Simulation summary

With r²SCAN+rVV10//rev-vdW-DF2, we obtain for elimination of one N(CH$_3$)$_2$ ligand from surface-bound Al(N(CH$_3$)$_2$)2(ethylcyclopentadienyl), leaving Al(N(CH$_3$)$_2$)(ethylcyclopentadienyl)* and N(CH$_3$)$_2$* on the Al/Ir-terminated (110) face of IrAl (remark: the same calculation in rev-vdW-DF2 missed its lab check; an adsorbate's ring lies on the surface, and has nearly left its metal) an activation barrier from the adsorbed reactant of 1.15 eV.
With r²SCAN+rVV10//rev-vdW-DF2, we obtain for the reaction Ru(dmbd)(CO)3* → Ru(dmbd)(CO)2* + CO* on Ru(10-15) precovered with 5.9 O per nm² (1.69 nm² cell, dmbd: 2,3-dimethylbutadiene) (remark: the same calculation in rev-vdW-DF2 missed its lab check on clean surfaces' barriers; the search may have missed a lower arrangement of the layer) an activation barrier from the adsorbed reactant of 0.08 eV and an energy of the transition state relative to the gas-phase reactant of -3.76 eV.
With r²SCAN+rVV10//rev-vdW-DF2, we obtain for the elementary step CH$_3$CHC* → CH$_2$CHC* + H* on D0₂₃-type ZrAl$_3$(110) with Al termination (remark: the same calculation in rev-vdW-DF2 missed its lab check) an activation barrier from the adsorbed reactant of 1.24 eV.
With rev-vdW-DF2, we obtain for the reaction Ru(acac)2(CO)2* → Ru(acac)(CO)2* + acac* on Al-terminated RuAl(100) (acac: acetylacetonate) (remark: this method missed its lab check; the barrier may be far too high, as the path may not begin at the reactant's lowest pose) an activation barrier from the adsorbed reactant of 0.92 eV.
Calculations on the reaction Rh(CH2CHCH2)(CO)2* → Rh(CH2CHCH)(CO)2* + H* on Rh(211) precovered with 7.5 CO per nm² (1.07 nm² cell) with RPBE//rev-vdW-DF2 (remark: the layer rearranges into a higher form than its reference, and a lower one may exist; the barrier may be too high, as the path starts above the reactants' lowest state; the reactant is unbound in this method, so this means little) yield an activation barrier from the adsorbed reactant of 0.94 eV.
With RPBE//rev-vdW-DF2, we obtain for the reaction Ti(CH3)2Cp2* → Ti(CH3)Cp2* + CH3* on Si/Ti-terminated C54-TiSi2(131) (axes a < b < c) (remark: the barrier may be too low, as DFT didn't follow the whole path) an activation barrier from the adsorbed reactant of 0.11 eV and an energy of the transition state relative to the gas-phase reactant of -0.34 eV.
With RPBE//rev-vdW-DF2, we obtain for CH$_2$CCHCCH* → CHCCHCCH* + H* on Ir(100) an activation barrier from the adsorbed reactant of 0.70 eV and an energy of the transition state relative to the gas-phase reactant of -3.54 eV.
With rev-vdW-DF2, we obtain for the reaction SiH2I2* → SiH2I* + I* on Ni/Si-terminated NiSi(111) precovered with 6.9 Cl per nm² (1.16 nm² cell) (remark: this method missed its lab check on clean surfaces' barriers; it may split as it lands; the barrier may be too low, as DFT didn't follow the whole path) an activation barrier from the adsorbed reactant of 1.28 eV.
With RPBE//rev-vdW-DF2, we obtain for the reaction MoCp2* → Mo(cyclo[CCHCHCHCH])(Cp)* + H* on Si-terminated Mo5Si3(110) an activation barrier from the adsorbed reactant of 0.29 eV.
Calculations on the reaction Al(iPr-amd)I2* → AlI2* + iPr-amd* on Al/Cu-terminated η2-CuAl(001) (axes b < c < a) (iPr-amd: N,N'-diisopropylacetamidinate) with r²SCAN+rVV10//rev-vdW-DF2 (remark: the same calculation in rev-vdW-DF2 missed its lab check) yield an activation barrier from the adsorbed reactant of 0.46 eV and an energy of the transition state relative to the gas-phase reactant of -1.61 eV.
With optB88-vdW//rev-vdW-DF2, we obtain for H loss from cyclic C(CH$_2$CH$_3$)CH$_2$CH$_2$CH$_2$CH* to cyclic C(CH$_2$CH$_3$)CH$_2$CH$_2$CHCH* and adsorbed H on Al-terminated NiAl(100) (remark: the same calculation in rev-vdW-DF2 missed its lab check) an activation barrier from the adsorbed reactant of 0.86 eV and an energy of the transition state relative to the gas-phase reactant of -0.94 eV.
With r²SCAN+rVV10//rev-vdW-DF2, we obtain for the surface reaction HCHO(ad) → CH$_2$(ad) + O(ad) on ethylbenzene-modified Mo(110) (1.7 molecules nm⁻²) (1.75 nm² cell, PhEt: ethylbenzene) (remark: the same calculation in rev-vdW-DF2 missed its lab check on clean surfaces' barriers; the search may have missed a lower arrangement of the layer) an activation barrier from the adsorbed reactant of 0.47 eV and a reverse activation barrier from the separately adsorbed products of 2.23 eV.
Calculations on the reaction NO* → N* + O* on Si/Ti-terminated Ti5Si3(0001) with rev-vdW-DF2 (remark: this method missed its lab check; the program warned about an electronic state) yield an activation barrier from the adsorbed reactant of 0.21 eV.
Calculations on the reaction AlH2(dmap)* → AlH2* + dmap* on Al/Cu-terminated θ-CuAl2(101) (dmap: 1-dimethylamino-2-propoxide) with optB88-vdW//rev-vdW-DF2 (remark: the same calculation in rev-vdW-DF2 missed its lab check; a bond is so stretched that an adsorbate may be little more than its pieces; the barrier may be far too high, as the path may not begin at the reactant's lowest pose; DFT didn't follow the whole path) yield an activation barrier from the adsorbed reactant of 0.90 eV.
Calculations on the reaction TiCpCl3* → TiCpCl2* + Cl* on Al-terminated Al3Ti(110) precovered with 7.1 CH3 per nm² (1.4 nm² cell) with RPBE//rev-vdW-DF2 (remark: an adsorbed state may be short-lived; the layer has a lower arrangement that the search missed; the saddle has no imaginary mode on a rigid slab; the program warned about an electronic state; the search may have missed a lower arrangement of the layer; the layer is metastable; the reactant is unbound in this method, so this means little) yield an activation barrier from the adsorbed reactant of 1.60 eV.
Calculations on the reaction CH3I* → CH3* + I* on Co/Si-terminated CoSi2(110) with r²SCAN+rVV10//rev-vdW-DF2 (remark: the same calculation in rev-vdW-DF2 missed its lab check) yield an activation barrier from the adsorbed reactant of 0.81 eV and an energy of the transition state relative to the gas-phase reactant of -0.08 eV.